CsKS2 in P-62m
functional: PBEsol
formation energy: -1.0 eV per atom

La3RhC4 in P-1
functional: PBEsol
volume: 17 Å³ per atom

3R β-CuCNS, vanadium substitutional on Cu, 6.25% V-doped
functional: r2SCAN
remark: doubtful
largest spin moment on one atom: 2.336 μB

PdAu3Sn6 in P3m1
functional: optPBE-vdW
remark: doubtful: it includes the strain energy of another functional's geometry
formation energy: -0.2 eV per atom

WVS4 in P-6m2, Cr substitutional on vanadium (Cr(V)), 1 out of 4
functional: rev-vdW-DF2
remark: doubtful: the average over energy may be far from the value at the Fermi level itself, and can even change the other way
density of states within about 0.4 eV of the Fermi level: 0.378 states/eV per atom

Ru2CoCuAl2 (110) in P4/mmm, 4.1-Å-thick slab
functional: HSE06
net magnetic moment: 0.7 μB per atom

Ti5Ru4Zn (101) in P4/mmm, 9.0-Å-thick slab
functional: LDA
remark: doubtful: it includes the strain energy of another functional's geometry
surface energy: 3.3 J/m²

Pd3Cu2In (010) in Cmmm, 18.5-Å-thick slab
functional: PBEsol
work function: 4.6 eV

TiW6 in R-3, (11-20) surface, 11.8 Å film
functional: PBEsol
surface energy: 3.8 J/m²

Mg2CuAs2O8 in P-1, neutral F interstitial, 26-atom cell
functional: r2SCAN
computed gap between filled and empty levels: 0.833 eV

Ba3Sc2TaO9 in P-3m1, neutral Sc-on-Ba antisite (site 1 of 2), 30-atom cell, from the pure elements
functional: TM
remark: doubtful: it includes the strain energy of another functional's geometry
formation energy: -1.3 eV

KGdPdO3 in C2/m, neutral Gd vacancy (VGd), 36-atom supercell, elemental reference states
functional: SevenNet-0 (machine-learned potential)
formation energy: 8.7 eV

Sr5Cu2O8 in I4/mmm, neutral O vacancy, 45-atom cell
functional: PBEsol+DMFT
largest lasting moment of a d shell in the paramagnet: 0.781 μB
largest instantaneous moment of a d shell: 0.932 μB

Ti3TaC in C2/m, neutral Ta vacancy, 30-atom cell, from the pure elements
functional: PBEsol
formation energy: 2.4 eV

Bi2SnO5 in Cmc2_1
functional: HSE06
formation energy: -1.3 eV per atom

Cu11Ga3 in Pm, Si substituting for Ga (site 1 of 2), 1 in 6
functional: HSE06
density of states within about 0.4 eV of the Fermi level: 0.235 states/eV per atom

ordered Cd0.4Zn0.6Se0.4Te0.6 in Cm, S substitutional on Se (SSe) (next to 2 Cd and 2 Zn), 1 out of 6
functional: DD-RSH-CAM
computed widest gap near the Fermi level: 1.973 eV
computed gap between filled and empty levels: 1.973 eV

Ti4C3Ge in P6_3/mmc
functional: LDA
remark: doubtful: it includes the strain energy of another functional's geometry
formation energy: -0.9 eV per atom

Sc12ZnIn3 in P4/mmm
functional: SCAN+rVV10
density of states within about 0.4 eV of the Fermi level: 1.385 states/eV per atom

Ba2LaRuO6 in P-1, Ir substituting for Ru, 1 in 4
functional: HSE06
remark: not the ground state; doubtful
computed widest gap near the Fermi level: 1.235 eV

CdInPS (11-20) in R3m, 8.3-Å-thick slab
functional: r2SCAN
electron affinity: 4.0 eV

LaAuS2 (010) in C2/m, 6.9-Å-thick slab
functional: HSE03
ionization potential: 5.2 eV

CuCoAs in P4/nmm
functional: PBEsol
lattice constant a: 3.684 Å
lattice constant c: 5.639 Å

Cs2UO4 in I4/mmm
functional: HSE06
volume: 21 Å³ per atom